Within r2SCAN+U, Li₃TiV₃O₈ (space group C2/m, #12) is found to have a density-of-states mass of conduction electrons of 1.8 mₑ, an effective density of states in the conduction band at 300 K of 6.3e+19 cm⁻³, an energy difference from the first conduction band to the next with the same spin of 0.39 eV, an energy distance to the bottom of the conduction band of opposite spin of 0.02 eV, an effective mass (holes) of 2.7 mₑ and a DOS effective mass m*_DOS (holes) of 2.2 mₑ.
C₁₀H₁₈O₄ (space group P1̄, #2) was studied in r2SCAN+rVV10, where its density-of-states mass of conduction electrons equals 3.3 mₑ, its effective density of states in the conduction band at 300 K equals 1.5e+20 cm⁻³, its gap to the next-higher conduction band equals 0.47 eV, its effective mass (holes) equals 33 mₑ, its DOS effective mass m*_DOS (holes) equals 22 mₑ and its valence band effective density of states Nv at 300 K equals 2.7e+21 cm⁻³.
Within r2SCAN+U, Sr₄FeNbO₈ (space group Cmmm, #65) is found to have a density-of-states mass of conduction electrons of 3.9 mₑ, an effective density of states in the conduction band at 300 K of 1.9e+20 cm⁻³, an energy difference from the first conduction band to the next with the same spin of 0.38 eV, an effective mass (holes) of 11 mₑ, a DOS effective mass m*_DOS (holes) of 8.9 mₑ and a valence band effective density of states Nv at 300 K of 6.7e+20 cm⁻³.
Within r2SCAN, Ca₄Si₃O₉(OH)₂ (space group Ama2, #40) is found to have a density-of-states mass of conduction electrons of 0.51 mₑ, an effective density of states in the conduction band at 300 K of 9.2e+18 cm⁻³, a gap to the next-higher conduction band of 0.28 eV, an effective mass (holes) of 45 mₑ, a DOS effective mass m*_DOS (holes) of 18 mₑ and a valence band effective density of states Nv at 300 K of 2e+21 cm⁻³.